Computed values

We ran r²SCAN on the Ge$_\text{Si}$–H$_\text{i}$ complex in 4H-silicon carbide [P6$_3$mc] (on the quasi-cubic site of Si, net spin 0 μB at charge +1 and 1 μB at charge 0, in a metastable form at charge +1) (remark: a lower electronic state was found; one charge is never the lowest (negative U); from an extrapolated curve; such values missed their lab check) and found that its reorganization energy in charge state 0, from the optimized geometry of charge state +1 is 1.73 eV. When the gas-phase protolysis MoH2Cp2 + CH3CH2OH → MoH(CH3CH2O)Cp2 + H2 is calculated with ωB97X-D3(BJ), the length of the reacting Mo–H bond in the first reactant is 1.67 Å, the Mayer bond order of the reacting Mo-H bond in the first reactant is 0.84, the Hirshfeld charge of Mo in the first reactant is 0.35 e, the length of the reacting H–O bond in the second reactant is 0.96 Å and the H–O Mayer bond order in the second reactant (reacting bond) is 0.98. We ran r2SCAN with HSE06 band edges on the P$_\text{i}$ defect in sapphire (alumina) (in the growth that favours it most, with chemical potentials relative to the elements of 0 eV for P) (remark: a lower state may be missing; not checked against measurements) and found that its formation energy E$_f$ of the defect with charge +2 for a Fermi level at the top of the valence band is 0.95 eV, its formation energy E$_f$ of the defect with charge +1 for a Fermi level at the top of the valence band is 4.86 eV, its formation energy E$_f$ of the defect with charge -1 for a Fermi level at the top of the valence band is 16.10 eV and its formation energy E$_f$ of the defect with charge -2 for a Fermi level at the top of the valence band is 23.26 eV. When the Be$_\text{B}$ defect in hexagonal boron nitride (net spin 1 μB at charge 0 and 0 μB at charge -1) is calculated with HSE06 (remark: such values missed their lab check), the ħω_eff, charge state q = 0, along the 0/-1 configuration coordinate is 108 meV, the reorganization energy in charge state -1, from the optimized geometry of charge state 0 is 0.37 eV, the S$_{HR}$ in charge state -1, from the geometry of charge state 0 is 2.5, the ħω_eff, charge state q = -1, along the 0/-1 configuration coordinate is 134 meV and the luminescence band width at 0 K for capture of an electron by the defect with charge 0 is 0.58 eV.